First-principles data

We ran harmonic transition-state theory on r2SCAN+rVV10//rev-vdW-DF2 on BH3* dissociation to BH2* + H* on Br/Mo(321) with 7.2 Br atoms/nm² (1.11 nm² surface supercell) (remark: the same calculation in rev-vdW-DF2 missed its lab check on clean surfaces' barriers) and found that its log10(k_f/s⁻¹) at 200 °C is 13.0, its log10(k_f/s⁻¹) at 300 °C is 13.1, its log10(k_f/s⁻¹) at 400 °C is 13.1 and its log10 k_b (s⁻¹ per site, unit coverages) at 300 °C is 7.2.

We ran r2SCAN ΔSCF on r2SCAN+rVV10 geometries on a surface O atom (bonded to Si, and to B of the adsorbate; 0.3 Å below the adsorbate-free surface's top heavy atom) beside the adsorbed product of the step O-H* + BBr3 → O-BBr2* + HBr on α-cristobalite SiO2(101) with 4.9 single silanols per nm² (coverage 0.61 per nm²) (remark: its lab check passed, but had no case like this; the product may have lower forms) and found that its E_B(O 1s) (adsorbate-free surface E_vac = 0, calibrated to one experimental line) is 538.64 eV, its ΔE_B(O 1s) relative to the substrate line is 0.67 eV, its initial-state contribution to the substrate-referenced oxygen 1s binding-energy shift is 0.79 eV and its O 1s core-level shift from the substrate line (final-state part only) is -0.12 eV.

When one N2 molecule in Ga2O3 glass (at one cell's bottleneck, in a ring of 5 Ga and 5 O atoms, centred 1.44 Å from the nearest atom of the undisturbed glass, closest contact N to Ga 2.26 Å) is calculated with r2SCAN+rVV10 (remark: not checked against measurements; a learned potential made the glass; bonds of the glass change; for the intact gas, which may also react with the glass; a lower path may be missing), the permeation barrier (highest point on the lowest-barrier path through the glass, relative to the free gas) is 3.83 eV, the E_TS − E_min for diffusion (TS: highest point of the easiest path through the glass, min: lowest-energy site) is 2.96 eV and the zero-point vibrational energy correction to the permeation barrier height is 0.07 eV.

When a single Ir adatom on 1.5%-biaxially-tensile-strained graphene is calculated with transition-state theory on PBEsol with r2SCAN+rVV10's prefactor (remark: the same calculation in r2SCAN+rVV10 missed its lab check on barriers), the per-path rate constant for hopping in the lowest-barrier direction at 25 °C is 1.1e+10 s⁻¹ and the per-path rate constant for hopping in the lowest-barrier direction at 100 °C is 2.9e+10 s⁻¹.

We ran r2SCAN + one-dimensional multiphonon theory with HSE06 coupling on the vacancy-calcium pair (V_Al–Ca_Al) in wurtzite AlN [P63mc] (overall spin moment 0 μB when the defect charge is 0, 1 μB when it is -1) (remark: a lower electronic state was found; the spin is unsure; other routes probably dominate; such values missed their lab check badly, and real capture can be far faster) and found that its direct multiphonon-emission cross section for valence-band hole capture at 300 K, q = -1 is 1.6e-17 cm².

When the recoil ejection of ZnCl2 from the surface of reconstructed a-InGaZnO4 surface with OH, further modified with 6.9 HCl per nm² (COM kick to ZnCl2 along the outward normal, E_recoil = 2.843 eV, 2 Zn-Cl bonds to slab, group's Zn at depth 2.13 Å from topmost atom, A_cell = 1.16 nm², T = 0 K, one run) is calculated with r2SCAN molecular dynamics (remark: may be off, as the trajectory didn't conserve energy well; a learned potential made the glass), the maximum slab-atom displacement d_max as the ZnCl2 clears the surface is 1.20 Å.

When gaseous In(iPr-fmd)2 (name: bis(N,N'-diisopropylformamidinato)indium) is calculated with binary-encounter-Bethe (BEB) theory on G0W0 levels//ωB97X-D3(BJ) (remark: not checked against measurements), the total ionization cross section at an incident electron energy of 50 eV is 52.1 Å², the total ionization cross section at an incident electron energy of 70 eV is 54.9 Å², the total ionization cross section at an incident electron energy of 100 eV is 53.3 Å², the total ionization cross section at an incident electron energy of 200 eV is 42.3 Å², the total ionization cross section at an incident electron energy of 500 eV is 24.9 Å² and the total ionization cross section at an incident electron energy of 1000 eV is 15.1 Å².

We ran rev-vdW-DF2 on the reaction Ni(Me-amd)2* → Ni(CH3NC(CH3)NCH2)(Me-amd)* + H* on Al/Ni-terminated NiAl(110) precovered with 2.4 Me-amd per nm² (1.64 nm² cell, Me-amd: N,N'-dimethylacetamidinate) (remark: this method missed its lab check on clean surfaces' barriers; it binds differently on the clean surface) and found that its transition-state destabilization relative to the clean surface, both energies referenced to the gas (positive = less stable) is 1.74 eV.

When V_O near the SiO2/polar-face 4H-SiC interface (model 3) (0.6 Å into the amorphous SiO2 from interface 1, the Si face, (0001), of 4H-SiC against SiO2, total charge 0, reaction: Si-Si + H2 → Si-H + H-Si) is calculated with HSE06 (remark: one path at one site in one model; not checked against measurements), the forward energy barrier is 2.66 eV, the energy of the transition state relative to the final state is 1.33 eV and the energy change of the reaction (products minus reactants) is 1.32 eV.

When gaseous CoH(CO)4 (name: tetracarbonylhydridocobalt) is calculated with binary-encounter-Bethe (BEB) theory on G0W0 levels//ωB97X-D3(BJ) (remark: not checked against measurements), the maximum total electron-impact ionization cross section is 15.8 Å² and the electron ionization (EI) cross-section peak energy is 101 eV.

We ran r2SCAN+rVV10 on a short-circuited CoAl/KNbO3/CoAl (001) heterostructure with Co-terminated CoAl and with KNbO3 in the tetragonal P4mm phase (16 cation layers, NbO2 below, KO above, CsCl-type CoAl lattice-matched to the film, abrupt interfaces, monodomain, polarization oriented toward the top interface, numbering from the bottom interface (P points away from it)) (remark: not checked against measurements) and found that its out-of-plane polar cation–anion displacement δ_z in cation plane 7 is 0.13 Å, its out-of-plane polar cation–anion displacement δ_z in cation plane 8 is 0.08 Å, its out-of-plane polar cation–anion displacement δ_z in cation plane 9 is 0.13 Å, its out-of-plane polar cation–anion displacement δ_z in cation plane 10 is 0.08 Å, its out-of-plane polar cation–anion displacement δ_z in cation plane 11 is 0.13 Å and its out-of-plane polar cation–anion displacement δ_z in cation plane 12 is 0.08 Å.

When the vacancy-lithium pair (V_Be–Li_Be) in wurtzite BeO (charge-state-specific ground-state geometry) is calculated with HSE06 (remark: not checked against measurements), the acceptor ionization energy (0/−1) is 1.59 eV, the dε(0/-1)/dP, referenced to the VBM is 6 meV/GPa and the d(E_C − E_T)/dp, 0/-1 level is 44 meV/GPa.

We ran r²SCAN on the phosphorus-molybdenum pair (P_Se–Mo_W) in 2H-WSe2 (2H structure, lattice parameters fixed at measured values, net charge -1) and found that its q_Bader(W) averaged over 2 atoms 2.6 Å from the defect center is 1.04 e, its q_Bader(Se) averaged over 2 atoms 2.6 Å from the defect center is -0.54 e, its Se Bader charge (one atom, 2.7 Å from the defect center) is -0.54 e, its q_Bader(Se) averaged over 4 atoms 3.5 Å from the defect center is -0.55 e, its q_Bader(W) averaged over 2 atoms 3.5 Å from the defect center is 1.08 e and its q_Bader(Se) averaged over 3 atoms 4.2 Å from the defect center is -0.55 e.

We ran r²SCAN on an In atom (bonded to 6 O; 2.79 Å from the defect) at interstitial H (charge +1; as a hydroxyl; nearest metals In at 2.6 Å, In at 2.7 Å, Ga at 2.7 Å, In at 2.8 Å and In at 3.0 Å) in amorphous 2:1:2 indium-gallium-zinc oxide (remark: such values missed their lab check, which had only other elements; a learned potential made the glass) and found that its C_Q(¹¹⁵In) is -289 MHz and its η (EFG) is 0.39.

We ran CCSD(T)//ωB97X-D3(BJ) on ion-pair production in the gas phase (e + Fe(CO)(NO)2 → Fe(CO)(NO)⁺ + NO⁻ + e) (remark: not checked against measurements; a ground state's spin is unsure) and found that its thermochemical threshold E_th(0 K) is 9.18 eV.

When a Ga atom (bonded to 4 O; 3.94 Å from the defect) at interstitial H (charge +1; as a hydroxyl; nearest metals Zn at 2.3 Å, Zn at 2.4 Å, Ga at 2.5 Å, Zn at 2.5 Å and Zn at 2.5 Å) in amorphous Ga-Zn oxide (Ga:Zn = 1:2) is calculated with r²SCAN (remark: not checked against measurements; a learned potential made the glass; without the cell's charged background, about 0.2 eV higher per unit of positive charge; with the core hole its sign may differ), the initial-state Ga 1s core-level binding energy shift relative to the Ga average in the defect-free film is 0.60 eV and the initial-state chemical shift of the Ga 1s XPS binding energy from the same atom's defect-free value is 0.10 eV.

When the reaction Ru(chd)(CO)3* → Ru(chd)(CO)2* + CO* on Ru(0001) precovered with 3.8 CO per nm² (1.59 nm² cell, chd: 1,3-cyclohexadiene) is calculated with rev-vdW-DF2 (remark: this method missed its lab check on clean surfaces' barriers), the reaction barrier measured from the adsorbed reactant is 0.14 eV, the saddle-point energy with respect to the gaseous reactant is -3.64 eV and the transition-state destabilization relative to the clean surface, both energies referenced to the gas (positive = less stable) is -0.10 eV.

We ran r²SCAN on wurtzite AlN with Y on 16.7% of the cation sites, with the dopants confined to every second basal plane (stress-free, Al40Y8N48 cell, uniform polarization reversal through the layered hexagonal structure) (remark: the same calculation in r2SCAN+rVV10 missed its lab check; real films switch at far lower fields) and found that its intrinsic coercive field from the maximum slope of the switching path, forward is 31.8 MV/cm and its backward intrinsic coercive field (maximum-slope estimate from the switching path) is 31.8 MV/cm.

We ran HSE06 on O interstitial near the m-HfO2(001)/a-SiO2 interface (5.1 Å into the monoclinic HfO2 from interface 2, bonded to 3 Hf + 1 O at charge +2, bonded to 3 Hf at charge -2) (remark: one site in one model; the defect moves or rebonds away from this site; not converged with the cell's size; this method missed its lab check) and found that its trap level E_t(+2/0) above E_V of monoclinic HfO2 is 1.05 eV, its E_C(m-HfO2) − E(+2/0) is 4.63 eV, its thermodynamic charge-state transition energy (+2/0) measured from the valence band top of amorphous SiO2 is 1.61 eV and its conduction band minimum of amorphous SiO2 minus the (+2/0) charge transition level is 5.86 eV.

When As on O's site in HfZrO4 [Cmmm] (on the 4g site with 1 Hf + 2 Zr neighbours at a mean 2.10 Å, in the growth that favours it most, with chemical potentials relative to the elements of 0 eV for As and -4.18 eV for O) is calculated with r2SCAN with HSE06 band edges (remark: an unsure finite-size correction; the host itself is unstable; the chemical potentials are unsure; not checked against measurements), the formation energy (charge +7, Fermi level at VBM) is -10.36 eV.

When SiH3SiHSiH3 adsorbed on Si-terminated tetragonal WSi2(112) precovered with 4.0 N(CH3)2 per nm² (1.24 nm² cell) is calculated with rev-vdW-DF2, the minimum Si(ads)-Si(surf) bond distance is 2.40 Å, the r_max(Si–H), adsorbate-internal bonds is 1.50 Å and the maximum Si-Si bond length within the adsorbate is 2.37 Å.

When a C atom (in C8H13Pt; bonded to 3 H and C) of the adsorbed product of the step Pt(MeCp)Me3 → Pt(MeCp)Me2* + Me* on clean Al(111) (at a coverage of 0.91/nm²) is calculated with r2SCAN+rVV10 (remark: the product may have lower forms), the interatomic distance between bonded C and H atoms is 1.09 Å, the carbon–carbon bond length is 1.49 Å and the vertical position with respect to the top non-H surface atom prior to adsorption is 4.8 Å.

When a C atom (bonded to 3 H and Si; one of 3 alike) of intact adsorbed SiMe3(NMe2) on bare Si0.5Ge0.5(100), with buckled dimers (p(2×2)) (coverage 0.82 per nm²) is calculated with r2SCAN+rVV10 (remark: one random arrangement of the alloy), the interatomic distance between bonded C and H atoms is 1.09 Å, the interatomic distance between bonded C and Si atoms is 1.86 Å and the vertical position with respect to the top non-H surface atom prior to adsorption is 2.5 Å.

We ran CCSD(T)//ωB97X-D3(BJ) on the gas-phase dissociative electron attachment e⁻ + ScCl2(OiPr) → ScCl(OiPr)⁻ + Cl (remark: not checked against measurements; spin-contaminated) and found that its thermochemical threshold E_th(0 K) is 4.20 eV.